DFT results

When In₃GaSn in No. 11 is calculated with r2SCAN, the ħω_p (intraband, unscreened) is 7.07 eV, the minimum unscreened plasma energy over polarizations is 5.70 eV, the lowest bulk plasmon energy is 11.88 eV, the LSPR quality factor −ε′/ε″ (λ = 633 nm) is 1.7, the fraction of incident sunlight absorbed by an opaque specimen is 14 % and the visible transmittance T_vis at a film thickness of 10 nm is 11 %.
When Zr₄RuRh₃ in No. 139 is calculated with r2SCAN, the ħω_p (intraband, unscreened) is 5.35 eV, the minimum unscreened plasma energy over polarizations is 5.23 eV, the lowest bulk plasmon energy is 11.49 eV, the LSPR quality factor −ε′/ε″ (λ = 633 nm) is 0.09, the fraction of incident sunlight absorbed by an opaque specimen is 41 % and the visible transmittance T_vis at a film thickness of 10 nm is 34 %.
We ran r2SCAN on Pt₆CuZn₅ in No. 71 and found that its ħω_p (intraband, unscreened) is 6.63 eV, its minimum unscreened plasma energy over polarizations is 5.94 eV, its LSPR quality factor −ε′/ε″ (λ = 633 nm) is 0.33, its fraction of incident sunlight absorbed by an opaque specimen is 34 %, its visible transmittance T_vis at a film thickness of 10 nm is 28 % and its hyperbolic spectral bandwidth Δ(ħω) is 0.00 eV.
We ran r2SCAN on Sr₂Cu₃ZnAs₄ in No. 115 and found that its ħω_p (intraband, unscreened) is 4.42 eV, its minimum unscreened plasma energy over polarizations is 0.79 eV, its lowest bulk plasmon energy is 14.57 eV, its fraction of incident sunlight absorbed by an opaque specimen is 53 %, its visible transmittance T_vis at a film thickness of 10 nm is 37 % and its hyperbolic spectral bandwidth Δ(ħω) is 1.01 eV.
When AuCu3-type YIn3 in Pm-3m is calculated with r2SCAN, the ħω_p (intraband, unscreened) is 6.44 eV, the lowest bulk plasmon energy is 12.20 eV, the LSPR quality factor −ε′/ε″ (λ = 633 nm) is 0.54, the fraction of incident sunlight absorbed by an opaque specimen is 29 %, the visible transmittance T_vis at a film thickness of 10 nm is 17 % and the absorptive part ε2 of the interband dielectric function averaged from 800 to 2500 nm is 33.
When Y₃ScAl₄ in No. 123 is calculated with r2SCAN, the ħω_p (intraband, unscreened) is 3.36 eV, the minimum unscreened plasma energy over polarizations is 2.71 eV, the lowest bulk plasmon energy is 13.84 eV, the LSPR quality factor −ε′/ε″ (λ = 633 nm) is 0.03, the fraction of incident sunlight absorbed by an opaque specimen is 42 % and the visible transmittance T_vis at a film thickness of 10 nm is 17 %.
When Ti₅Bi in No. 189 is calculated with r2SCAN, the ħω_p (intraband, unscreened) is 2.51 eV, the minimum unscreened plasma energy over polarizations is 2.15 eV, the lowest bulk plasmon energy is 17.47 eV, the fraction of incident sunlight absorbed by an opaque specimen is 42 %, the visible transmittance T_vis at a film thickness of 10 nm is 19 % and the hyperbolic spectral bandwidth Δ(ħω) is 0.00 eV.
When TiAgB in No. 166 is calculated with r2SCAN, the ħω_p (intraband, unscreened) is 2.59 eV, the minimum unscreened plasma energy over polarizations is 2.17 eV, the lowest bulk plasmon energy is 10.21 eV, the LSPR quality factor −ε′/ε″ (λ = 633 nm) is 0.67, the fraction of incident sunlight absorbed by an opaque specimen is 40 % and the visible transmittance T_vis at a film thickness of 10 nm is 35 %.
We ran r²SCAN+rVV10 on SrYSb in I4/mmm and found that its ħω_p (intraband, unscreened) is 2.52 eV, its minimum unscreened plasma energy over polarizations is 1.08 eV, its lowest bulk plasmon energy is 12.57 eV, its fraction of incident sunlight absorbed by an opaque specimen is 66 %, its visible transmittance T_vis at a film thickness of 10 nm is 50 % and its hyperbolic spectral bandwidth Δ(ħω) is 0.26 eV.
We ran r2SCAN on Au6InSn in P4/mmm and found that its ħω_p (intraband, unscreened) is 6.56 eV, its minimum unscreened plasma energy over polarizations is 6.05 eV, its LSPR quality factor −ε′/ε″ (λ = 633 nm) is 1.7, its fraction of incident sunlight absorbed by an opaque specimen is 22 %, its visible transmittance T_vis at a film thickness of 10 nm is 34 % and its hyperbolic spectral bandwidth Δ(ħω) is 0.00 eV.
When Zr3Rh2Pd in Cmmm is calculated with r2SCAN, the ħω_p (intraband, unscreened) is 5.79 eV, the minimum unscreened plasma energy over polarizations is 5.00 eV, the lowest bulk plasmon energy is 11.56 eV, the LSPR quality factor −ε′/ε″ (λ = 633 nm) is 0.59, the fraction of incident sunlight absorbed by an opaque specimen is 37 % and the visible transmittance T_vis at a film thickness of 10 nm is 45 %.
When SrAu₅ in No. 155 is calculated with r2SCAN, the ħω_p (intraband, unscreened) is 4.59 eV, the minimum unscreened plasma energy over polarizations is 4.19 eV, the LSPR quality factor −ε′/ε″ (λ = 633 nm) is 0.88, the fraction of incident sunlight absorbed by an opaque specimen is 35 %, the visible transmittance T_vis at a film thickness of 10 nm is 38 % and the hyperbolic spectral bandwidth Δ(ħω) is 0.00 eV.
When CuCr₂PuO₈ in No. 65 is calculated with r²SCAN+U, the ħω_p (intraband, unscreened) is 0.96 eV, the minimum unscreened plasma energy over polarizations is 0.79 eV, the fraction of incident sunlight absorbed by an opaque specimen is 71 %, the visible transmittance T_vis at a film thickness of 10 nm is 56 %, the hyperbolic spectral bandwidth Δ(ħω) is 0.00 eV and the absorptive part ε2 of the interband dielectric function averaged from 800 to 2500 nm is 8.0.
When Sc3Ni7Si4 in C2/m is calculated with r2SCAN, the ħω_p (intraband, unscreened) is 2.63 eV, the minimum unscreened plasma energy over polarizations is 2.13 eV, the lowest bulk plasmon energy is 17.73 eV, the LSPR quality factor −ε′/ε″ (λ = 633 nm) is 0.07, the fraction of incident sunlight absorbed by an opaque specimen is 43 % and the visible transmittance T_vis at a film thickness of 10 nm is 24 %.
When VNi₂Al₅ in No. 139 is calculated with r2SCAN, the ħω_p (intraband, unscreened) is 3.88 eV, the minimum unscreened plasma energy over polarizations is 2.90 eV, the lowest bulk plasmon energy is 17.83 eV, the fraction of incident sunlight absorbed by an opaque specimen is 46 %, the visible transmittance T_vis at a film thickness of 10 nm is 19 % and the hyperbolic spectral bandwidth Δ(ħω) is 0.00 eV.
When ZrNbNiP in No. 11 is calculated with r2SCAN, the ħω_p (intraband, unscreened) is 3.59 eV, the minimum unscreened plasma energy over polarizations is 2.34 eV, the lowest bulk plasmon energy is 18.98 eV, the fraction of incident sunlight absorbed by an opaque specimen is 47 %, the visible transmittance T_vis at a film thickness of 10 nm is 25 % and the hyperbolic spectral bandwidth Δ(ħω) is 0.00 eV.
When SrCa₄Mg₅ in No. 123 is calculated with r2SCAN, the ħω_p (intraband, unscreened) is 5.26 eV, the minimum unscreened plasma energy over polarizations is 5.06 eV, the lowest bulk plasmon energy is 9.60 eV, the LSPR quality factor −ε′/ε″ (λ = 633 nm) is 0.58, the fraction of incident sunlight absorbed by an opaque specimen is 31 % and the visible transmittance T_vis at a film thickness of 10 nm is 40 %.
We ran r2SCAN on LaPt₉In₂ in No. 166 and found that its ħω_p (intraband, unscreened) is 2.91 eV, its minimum unscreened plasma energy over polarizations is 2.55 eV, its lowest bulk plasmon energy is 12.25 eV, its LSPR quality factor −ε′/ε″ (λ = 633 nm) is 0.22, its fraction of incident sunlight absorbed by an opaque specimen is 36 % and its visible transmittance T_vis at a film thickness of 10 nm is 16 %.
When LaAuIn₄ in No. 63 is calculated with r2SCAN, the ħω_p (intraband, unscreened) is 4.25 eV, the minimum unscreened plasma energy over polarizations is 3.80 eV, the lowest bulk plasmon energy is 11.24 eV, the LSPR quality factor −ε′/ε″ (λ = 633 nm) is 0.35, the fraction of incident sunlight absorbed by an opaque specimen is 32 % and the visible transmittance T_vis at a film thickness of 10 nm is 19 %.
We ran r2SCAN on NaTl-type LiZn in No. 227 and found that its ħω_p (intraband, unscreened) is 8.07 eV, its lowest bulk plasmon energy is 3.10 eV, its extent of the optically clear region above the plasmon energy is 0.00 eV, its LSPR quality factor −ε′/ε″ (λ = 633 nm) is 5.5, its fraction of incident sunlight absorbed by an opaque specimen is 14 % and its visible transmittance T_vis at a film thickness of 10 nm is 57 %.
When Rh3Zn in Cmmm is calculated with r2SCAN, the ħω_p (intraband, unscreened) is 7.02 eV, the minimum unscreened plasma energy over polarizations is 6.31 eV, the lowest bulk plasmon energy is 22.14 eV, the LSPR quality factor −ε′/ε″ (λ = 633 nm) is 1.1, the fraction of incident sunlight absorbed by an opaque specimen is 22 % and the visible transmittance T_vis at a film thickness of 10 nm is 19 %.
We ran r2SCAN on Zr2Ni3CuIn2 in P3m1 and found that its ħω_p (intraband, unscreened) is 3.56 eV, its minimum unscreened plasma energy over polarizations is 2.58 eV, its lowest bulk plasmon energy is 13.57 eV, its fraction of incident sunlight absorbed by an opaque specimen is 48 %, its visible transmittance T_vis at a film thickness of 10 nm is 22 % and its hyperbolic spectral bandwidth Δ(ħω) is 0.00 eV.
We ran r2SCAN on CuGa₂Se₄ in No. 121 and found that its ħω_p (intraband, unscreened) is 2.66 eV, its minimum unscreened plasma energy over polarizations is 1.82 eV, its lowest bulk plasmon energy is 1.28 eV, its extent of the optically clear region above the plasmon energy is 0.00 eV, its fraction of incident sunlight absorbed by an opaque specimen is 72 % and its visible transmittance T_vis at a film thickness of 10 nm is 84 %.
We ran r2SCAN on Ag₂Zn₇Ga₂ in No. 12 and found that its ħω_p (intraband, unscreened) is 7.03 eV, its minimum unscreened plasma energy over polarizations is 6.33 eV, its lowest bulk plasmon energy is 11.75 eV, its LSPR quality factor −ε′/ε″ (λ = 633 nm) is 0.84, its fraction of incident sunlight absorbed by an opaque specimen is 22 % and its visible transmittance T_vis at a film thickness of 10 nm is 14 %.
We ran r2SCAN on Hf₄SiC₂ in No. 63 and found that its ħω_p (intraband, unscreened) is 3.52 eV, its minimum unscreened plasma energy over polarizations is 2.83 eV, its lowest bulk plasmon energy is 19.64 eV, its fraction of incident sunlight absorbed by an opaque specimen is 51 %, its visible transmittance T_vis at a film thickness of 10 nm is 33 % and its hyperbolic spectral bandwidth Δ(ħω) is 0.00 eV.
We ran r2SCAN on Mg₂RhGa in No. 194 and found that its ħω_p (intraband, unscreened) is 5.72 eV, its minimum unscreened plasma energy over polarizations is 4.33 eV, its lowest bulk plasmon energy is 14.18 eV, its LSPR quality factor −ε′/ε″ (λ = 633 nm) is 0.09, its fraction of incident sunlight absorbed by an opaque specimen is 37 % and its visible transmittance T_vis at a film thickness of 10 nm is 30 %.
We ran r2SCAN on LaPt₂B in No. 180 and found that its ħω_p (intraband, unscreened) is 2.72 eV, its minimum unscreened plasma energy over polarizations is 2.45 eV, its lowest bulk plasmon energy is 11.86 eV, its fraction of incident sunlight absorbed by an opaque specimen is 48 %, its visible transmittance T_vis at a film thickness of 10 nm is 29 % and its hyperbolic spectral bandwidth Δ(ħω) is 0.00 eV.
When ZrRhZn in P-62m is calculated with r2SCAN, the ħω_p (intraband, unscreened) is 3.12 eV, the minimum unscreened plasma energy over polarizations is 2.83 eV, the lowest bulk plasmon energy is 13.76 eV, the fraction of incident sunlight absorbed by an opaque specimen is 41 %, the visible transmittance T_vis at a film thickness of 10 nm is 22 % and the hyperbolic spectral bandwidth Δ(ħω) is 0.00 eV.
We ran r2SCAN on Y₂Ru₂Zn₂C in No. 12 and found that its ħω_p (intraband, unscreened) is 3.70 eV, its minimum unscreened plasma energy over polarizations is 2.80 eV, its lowest bulk plasmon energy is 14.42 eV, its fraction of incident sunlight absorbed by an opaque specimen is 43 %, its visible transmittance T_vis at a film thickness of 10 nm is 22 % and its hyperbolic spectral bandwidth Δ(ħω) is 0.00 eV.
When PrRu₂B₂ in No. 70 is calculated with r2SCAN, the ħω_p (intraband, unscreened) is 2.88 eV, the minimum unscreened plasma energy over polarizations is 2.18 eV, the fraction of incident sunlight absorbed by an opaque specimen is 48 %, the visible transmittance T_vis at a film thickness of 10 nm is 23 % and the absorptive part ε2 of the interband dielectric function averaged from 800 to 2500 nm is 26.
When Tl₈Pb in No. 139 is calculated with r2SCAN, the ħω_p (intraband, unscreened) is 7.11 eV, the minimum unscreened plasma energy over polarizations is 7.05 eV, the lowest bulk plasmon energy is 10.03 eV, the LSPR quality factor −ε′/ε″ (λ = 633 nm) is 0.95, the fraction of incident sunlight absorbed by an opaque specimen is 21 % and the visible transmittance T_vis at a film thickness of 10 nm is 21 %.
When SrY₂S₃ in No. 71 is calculated with r2SCAN, the ħω_p (intraband, unscreened) is 5.02 eV, the minimum unscreened plasma energy over polarizations is 4.39 eV, the lowest bulk plasmon energy is 2.48 eV, the extent of the optically clear region above the plasmon energy is 1.59 eV, the LSPR quality factor −ε′/ε″ (λ = 633 nm) is 2.5 and the fraction of incident sunlight absorbed by an opaque specimen is 35 %.